With HSE06 (relaxed in HSE06) + transition-state theory with r2SCAN prefactors, we obtain for oxygen vacancy (V_O) in low-density amorphous InGaZnO₄ (ρ = 4.75 g/cm³) (structure 4, 168 atoms per cell) (remark: a learned potential made the glass; not checked against measurements; corrected for the glass's own relaxation) an activation energy of the defect's diffusivity (charge +2, 100 to 400 °C) of 1.47 eV and a log10 of the diffusivity's Arrhenius prefactor in cm²/s (charge +2, 100 to 400 °C) of -1.2. Calculations on a surface Al atom (bonded to 6 Ru and 4 Al, and to C of the adsorbate; level with the adsorbate-free surface's top heavy atom) beside intact adsorbed CH3 on bare RuAl(110) (coverage 1.00 per nm²) with r2SCAN on r2SCAN+rVV10 geometries yield a Bader charge of Al (ground state) of 1.90 e and a Bader charge of Al (with the core hole, counting its charge) of 0.56 e. Calculations on an O-site vacancy paired with a Zr-site vacancy in HfO₄Zr [Pc] (spin-1/2 center of approximate C1 symmetry in the -1 charge state, on the O site bonded to 1 Hf and 2 Zr (mean bond length 2.11 Å), polar o-phase, Hf and Zr ordered on alternate (001) planes) with r2SCAN on HSE06 geometries (remark: this charge is never the stable one) yield a net spin on all the Hf atoms of -0.02 electrons, a net spin on all the O atoms of 1.03 electrons and a net spin on all the Zr atoms of -0.01 electrons. Calculations on Si-N bond breaking by H₃PO₄ (aqueous, SiO_xN_y cluster model Si(OSiH₃)(NH₂)₂-NHSiH₃) (with 3 extra explicit water molecules and 1 M etchant, via an associative route) with ωB97M-V/C-PCM//B3LYP-D4 (remark: this method missed its lab check; the change with temperature is unreliable; probably overstates the barrier, as another protonated group would leave first; ωB97M-V's Si-N barriers are far below those from measured etch rates) yield a log10 of the Eyring rate per bond in s⁻¹ (80 °C, 1 mol/L of etchant) of 4.5 and a log10 of the Eyring rate per bond in s⁻¹ (160 °C, 1 mol/L of etchant) of 5.7. With DFT (LDA), we obtain for polar orthorhombic HfO₂ (space group 29) with cation-site Ga at 18.8% and compensating O vacancies on 4.69% of the O sublattice (fully relaxed, single Hf₂₆Ga₆O₆₁ SQS) a mean static permittivity (at fixed strain) of 21.5, a static permittivity along the long axis a (at fixed strain) of 19.8, a static permittivity along b (at fixed strain) of 22.9 and a static permittivity along the polar axis c (at fixed strain) of 21.8. With RPBE on r2SCAN geometries, we obtain for an Au atom dissolved interstitially in amorphous Ta₃₆Si₁₄N₅₀ (geometry-optimized from the largest cavities, site average) (remark: not checked against measurements; a learned potential made the glass; the glass settled further at some sites) a solution energy (against bulk Au) of 1.42 eV. Calculations on CH₃C/CoSi₂(110), Co/Si-terminated surface (supercell area of 1.21 nm²) with rev-vdW-DF2 yield a work function (0.8 per nm²) of 4.78 eV, a mean Bader charge per adsorbate (0.8 per nm²) of -1.52 e, a work function (3.3 per nm²) of 4.25 eV, a mean Bader charge per adsorbate (3.3 per nm²) of -1.52 e, a work function (4.9 per nm²) of 4.01 eV and a mean Bader charge per adsorbate (4.9 per nm²) of -1.55 e. Calculations on the band of the antisymmetric deformation of CH3 bonded to N (mixed with the umbrella of CH3 bonded to N; 8 modes per cell) at the reacting site after the step O-H* + SiMe2(NMe2)2 → O-SiMe(NMe2)2* + CH4 on amorphous SiO₂ with 4.1 OH/nm² (1.5 nm² surface cell) with rev-vdW-DF2 (remark: not checked against measurements; one small patch, and a learned potential made the glass; the product may have lower forms) yield an infrared intensity (per cell, field normal to the surface) of 18 km/mol. With rev-vdW-DF2, we obtain for atomic H adsorbed on Si-terminated C54-TiSi2(111) precovered with 7.3 Cl per nm² (supercell area of 1.36 nm²) (remark: this method missed its lab check on clean surfaces; the surface itself rearranges; the layer has a lower arrangement that the search missed; may include a further rebuilding of the surface) a formation energy (against H2(g)) of -0.34 eV and a change in adsorption energy from the clean surface (positive if weaker) of -0.08 eV. Calculations on an O atom (bonded to 3 In and 1 Zn; 2.83 Å from the defect) at an O vacancy holding two H (charge 0; as two H on metals; the missing O was bonded to 2 In, 1 Ga and 1 Zn; nearest metals Zn at 1.9 Å, In at 2.2 Å, Ga at 2.3 Å, In at 2.6 Å and Zn at 3.1 Å) in amorphous indium gallium zinc oxide with an atomic ratio of In:Ga:Zn = 2:1:2 with DFT-r2SCAN (remark: not checked against measurements; a learned potential made the glass; includes a lasting rearrangement of the glass; with the core hole its sign may differ) yield an initial-state O 1s binding-energy shift (relative to its element's mean in the defect-free film) of 0.37 eV and an initial-state O 1s binding-energy shift (relative to the same atom without the defect) of 0.21 eV. With B3LYP-D4/C-PCM, we obtain for the intermediate in the aqueous cleavage of the Si-N bond of Si(OH)3-N(SiH3)2 (a cluster model of silicon nitride) by water (helped by H2PO4⁻) (3 further explicit waters, etchant at 1 mol/L, associative path; at this point: adduct) a Si-N distance (bond to the leaving group) of 2.030 Å. Calculations on C on Si's site next to F on C's site in 4H-SiC [P63mc] (4H polytype, charge 0, Cs symmetry, local vibrational mode: the only one, mostly of atoms other than the defect's C and F, in a phonon gap) with HSE06 at r2SCAN's lattice (remark: its lab check passed, but had no case like this) yield a harmonic wavenumber of 692 cm-1. With r2SCAN+rVV10, we obtain for the reaction Si-OH + H2 → Si-H + H2O of one molecule with one Si-OH bond in a-SiO₂ (1 OH per 6 Si, Si₃₆O₇₅H₆ supercell) (at one 1.62 Å bond picked as typical, with the attacked Si bonded to 4 O, and the leaving O to 1 H and 1 Si at an angle of 116° to the bond, with the molecule beside it, before it reacts) (remark: the glass is a bond-switching model) a distance from the attacked Si to the leaving O of 1.63 Å, a distance from the attacked Si to the molecule's attacking H of 3.45 Å, a distance from the molecule's attacking H to the transferred H of 0.74 Å and a distance from the leaving O to the transferred H of 3.21 Å. Calculations on N on O's site in monoclinic HfO2 [P21/c] (on the O site with 3 Hf neighbours at a mean 2.08 Å, net spin 1 μB at charge +6 and 0 μB at charge +5, in a metastable form at charge +5) with HISS (remark: it has rearranged away from the named sites; an unsure charge correction; other motions may carry the capture; such barriers missed their lab check, and real ones can be far lower) yield a Marcus capture barrier (electron capture at charge +6) of 1.86 eV. With ωB97M-V/SMD//B3LYP-D4, we obtain for the first transition state in the aqueous cleavage of the Si-Si bond of Si(SiH3)2(OH)-SiH3 (a cluster model of silicon) by HF2⁻ (6 further explicit waters, etchant at 1 mol/L, associative path; at this point: Si-F forms) a Si-Si Wiberg bond order (bond to the leaving group) of 0.89, an intrinsic atomic orbital charge on the central Si of 0.61 e, an intrinsic atomic orbital charge on the leaving Si of 0.25 e and a Si-F Wiberg bond order (forming bond) of 0.16. With r2SCAN with HSE06 band edges, we obtain for Ru in an interstitial position in ferroelectric LiNbO₃ (remark: a lower state may be missing; less sure for a partly filled d or f shell; an unsure finite-size correction; the carriers may be the host's own; a charge may not be stable; the host's gap is unsure; the guest may have taken a host atom's site) a transition level above valence band (+6/+5) of 0.71 eV and a transition level below conduction band (+6/+5) of 4.32 eV. With a collision-limit estimate on r2SCAN-D4//PBE0-D3(BJ), we obtain for the gas-phase reaction Nb(NH2)5 → Nb(NH2)4 + NH2 (remark: not checked against measurements) a log10 of an upper bound on the high-pressure rate constant in s⁻¹ (200 °C) of -11.7, a log10 of an upper bound on the high-pressure rate constant in s⁻¹ (300 °C) of -6.5 and a log10 of an upper bound on the high-pressure rate constant in s⁻¹ (400 °C) of -2.8. Calculations on CH₃C(CH₃)NH/TaSi₂(101̄2) (Si-terminated) with detailed balance with unit sticking on optB88-vdW//rev-vdW-DF2 (remark: the same calculation in rev-vdW-DF2 missed its lab check on binding energies) yield a log10 of the desorption rate constant in s⁻¹ (200 °C) of 0.6, a log10 of the desorption rate constant in s⁻¹ (300 °C) of 3.8 and a log10 of the desorption rate constant in s⁻¹ (400 °C) of 6.0. Calculations on P42/nmc-phase HfO₂ whose cation sites are 3.12% Ca and whose O sites are 1.56% vacant, the vacancies compensating the dopant (in-plane lattice fixed to the polar phase's (111) plane at +3% biaxial strain, most stable orientation of this phase, one Hf₃₁CaO₆₃ special quasirandom structure) with DFT-PBEsol (remark: the same calculation in r2SCAN+rVV10 missed its lab check; the tetragonal cell is distorted, and is tetragonal only on average) yield an energy relative to the polar Pca21 film of 9.8 meV per formula unit. With ωB97X-D3(BJ), we obtain for gaseous Ti(OiPr)2⁻ (doublet, anion of: diisopropoxotitanium) a Ti-O distance (center to ligand) of 1.850 Å and a O-Ti-O angle of 179 degrees. Calculations on the reaction 10/3 RuAl(s) + Ru(CO)5(g) → 5/3 Al2O3(s) + 13/3 Ru(s) + 5 C(s) with RPBE//rev-vdW-DF2 (remark: this method missed its lab check, putting depositions too far uphill) yield an electronic reaction energy of -11.03 eV, a reaction free energy with each gas at 1 bar (200 °C) of -8.86 eV, a reaction free energy with each gas at 1 bar (300 °C) of -8.43 eV and a reaction free energy with each gas at 1 bar (400 °C) of -8.00 eV. With r2SCAN+rVV10, we obtain for wz-AlN with a cation-site La concentration of 8.33% ((0001) film, εxx = εyy = +3%, single SQS cell (Al₄₄La₄N₄₈)) (remark: not checked against measurements) a static permittivity perpendicular to c (at fixed strain) of 10.11 and a static permittivity along c (at fixed strain) of 12.12. Calculations on Al on C's site in C [Fd-3m] (charge 0, spin 1/2, about C3v symmetry, nucleus: C with 4 C at 1.54 Å, 2.73 Å from the atom with the most spin, mean of 3 alike) with DD-PBE0 on HSE06 geometries yield an isotropic ¹³C hyperfine coupling a of -3.14 MHz, an axial ¹³C hyperfine coupling b (A∥ = a + 2b) of 0.57 MHz and a net spin on the atom (in its Voronoi cell) of 0.000 electrons. With DFT-r2SCAN, we obtain for an O atom (bonded to 3 In and 1 Ga; 3.17 Å from the defect) at an O vacancy holding two H (charge +2; as one H on metal and a hydroxyl; the missing O was bonded to 2 In, 1 Ga and 1 Zn; nearest metals Ga at 1.8 Å, In at 2.2 Å, Zn at 2.5 Å, In at 2.5 Å and In at 3.6 Å) in amorphous indium gallium zinc oxide with an atomic ratio of In:Ga:Zn = 2:3:1 (remark: such values missed their lab check; a learned potential made the glass; the sign means little, as η is near 1) a quadrupole coupling C_Q of ¹⁷O of 2.30 MHz and a field-gradient asymmetry η of 0.90. Calculations on the dissociation step *CH₃C(O)₂CHC(CH₃)O → *CH₃C(CH)O + *CH₃C(O)O on the (321) facet of Mo with rev-vdW-DF2 (remark: this method missed its lab check) yield an activation barrier from the adsorbed reactant of 0.46 eV. Calculations on the gas-phase dissociative ionization e⁻ + WCl4(NH2) → WCl3(NH2) + Cl⁺ + 2 e⁻ with r2SCAN-D4//ωB97X-D3(BJ) (remark: not checked against measurements) yield a thermochemical threshold energy at 0 K of 16.58 eV. Calculations on gaseous tmeda (10 Pa in 100 Pa of N2, tmeda: tetramethylethylenediamine) with unimolecular rate theory on r2SCAN-D4//PBE0-D3(BJ) (remark: the same calculation in ωB97M-V missed its lab check on main-group rates) yield a log10 of an upper bound on the total one-step unimolecular decomposition rate in s⁻¹ (100 °C) of -16.1, a log10 of an upper bound on the total one-step unimolecular decomposition rate in s⁻¹ (200 °C) of -8.2, a log10 of an upper bound on the total one-step unimolecular decomposition rate in s⁻¹ (300 °C) of -3.1, a log10 of an upper bound on the total one-step unimolecular decomposition rate in s⁻¹ (400 °C) of 0.6 and a temperature at which an upper bound on the total one-step unimolecular decomposition rate reaches 0.01 s⁻¹ of 325 °C. With PBEsol ΔSCF on r2SCAN+rVV10 geometries, we obtain for a surface Al atom (bonded to 9 Al, and to O of the adsorbate; 0.2 Å above the adsorbate-free surface's top heavy atom) beside the adsorbed product of the step MoO2Cl2 → MoO2Cl* + Cl* on bare Al(111) slab (coverage = 0.91/nm2) (remark: its lab check passed, but had no case like this; not fully relaxed in its magnetic state; the product may have lower forms) a core-level Al 2p3/2 binding energy (from the Fermi level, calibrated to one measured line) of 72.85 eV and a core-level Al 2p3/2 binding-energy shift (relative to the substrate's own line) of 0.20 eV. With CCSD(T)//ωB97X-D3(BJ), we obtain for the gas-phase dissociative electron attachment e⁻ + SnMe(OH) → SnMe + OH⁻ (remark: not checked against measurements) a thermochemical threshold energy at 0 K of 2.20 eV. Calculations on CrB-type HfAl [Cmcm] (r2SCAN structure, axes a < c < b) with PBEsol + Boltzmann transport with a constant mean free path (remark: not checked against measurements) yield a transverse orbital magnetoresistance Δρ/ρ (averaged over three axes, with field times mean free path at 100 T nm) of 1.2 %, a transverse orbital magnetoresistance Δρ/ρ (averaged over three axes, with field times mean free path at 1000 T nm) of 31 %, a longitudinal orbital magnetoresistance Δρ/ρ (averaged over three axes, with field times mean free path at 100 T nm) of 0.55 % and a longitudinal orbital magnetoresistance Δρ/ρ (averaged over three axes, with field times mean free path at 1000 T nm) of 11 %. With HSE06 + transition-state theory with r2SCAN prefactors, we obtain for V_O in a-In-Zn-O (In:Zn = 1:1) (structure 4, 162 atoms per cell) (remark: a learned potential made the glass; not checked against measurements; the highest saddle's energy is only estimated) a log10 of the defect's diffusivity in cm²/s (at 400 °C, Fermi level at the conduction band minimum, with trapping at charge 0) of -12.2. Calculations on dissociative electron attachment to gas-phase AuF₃ yielding F⁻ and AuF₂ with B2GP-PLYP-D3(BJ)//ωB97X-D3(BJ) (remark: not checked against measurements; an electronic state is unsure) yield a thermochemical threshold energy at 0 K of -1.60 eV.